First-principles data

compound & space group & theory & energy of formation [eV/atom] \\
\hline
La$_{2}$Rh$_{5}$Ga$_{4}$ & Fmmm & r2SCAN meta-GGA & -0.85 \\
CsKSiF$_{6}$ & P312 & r2SCAN meta-GGA & -3.36 \\
Pb5HfTi4O15 & Cm & r2SCAN meta-GGA & -2.58 \\
CaYCuAu & Amm2 & r2SCAN meta-GGA & -0.52 \\
K3BiBr6 & P21/c & r²SCAN+rVV10 & -1.54 \\
Ti$_{3}$BO & Cmcm & r2SCAN meta-GGA & -1.53 \\
TlRa$_{2}$BiO$_{6}$ & I4/m & r2SCAN meta-GGA & -1.80 \\
Ba$_{6}$PtIn$_{2}$O & Fm$\bar{3}$m & r2SCAN meta-GGA & -0.95 \\
Pd$_{9}$Cu$_{2}$Zn & P4/mmm & r2SCAN meta-GGA & -0.15 \\
KCe$_{2}$N$_{3}$ & P6$_{3}$/mmc & r2SCAN meta-GGA & -1.28 \\
FePd8Au2 & C2/m & r2SCAN meta-GGA & -0.11 \\
Ba$_{6}$RhPdIn & P312 & r2SCAN meta-GGA & -0.33 \\
Li$_{4}$Nd$_{3}$Ge$_{4}$ & Immm & r2SCAN meta-GGA & -0.75 \\
Cr2Rh3Ir4 & C2/m & r2SCAN meta-GGA & -0.14 \\
CaCo$_{2}$Si$_{2}$ & P4/nmm & r2SCAN meta-GGA & -0.45 \\
YCr$_{2}$SiC & Cmcm & r2SCAN meta-GGA & -0.42 \\